Computed values

4H-carborundum, chlorine-titanium pair (ClC–TiSi), 4H polytype, charge +2, spin 1/2, on the quasi-cubic site of C and the quasi-cubic site of Si, about Cs symmetry, nucleus: Ti with 4 C at 1.96 to 2.34 Å, 1 Cl at 2.42 Å and 1 Si at 2.62 Å, part of the defect and with the most spin by DD-PBE0 on HSE06 geometries (remark: transition-metal guests' couplings missed their lab check; the orbital term is left out, and may be large) → dipolar hyperfine constant T for ⁴⁷Ti (A∥ = a$_{iso}$ + 2T) 11.2 MHz
monoclinic zirconium(IV) oxide in P2$_{1}$/c, no. 14, silicon-titanium pair (SiZr–TiZr), charge -1, spin 1/2, about C1 symmetry, nucleus: Ti with 7 O at 2.01 to 2.37 Å and 1 Si at 2.84 Å, part of the defect and with the most spin by r²SCAN on HSE06 geometries (remark: transition-metal guests' couplings missed their lab check; the orbital term is left out, and may be large; in a test radical the isotropic part was over 25% off the all-electron value) → dipolar hyperfine constant T for ⁴⁷Ti (A∥ = a$_{iso}$ + 2T) 15.4 MHz